At the DFT-LDA level, InAlPSb in R3m, rhombohedral (-1% isotropic strain within the (0001) plane) shows an out-of-plane strain normal to (0001) of 0.625 %.
At the DFT (PBEsol) level, Mg₁₀ZnPb in P6̄2m, hexagonal (+1.5% isotropic strain within the (0001) plane) shows an out-of-plane strain normal to (0001) of -1.126 %.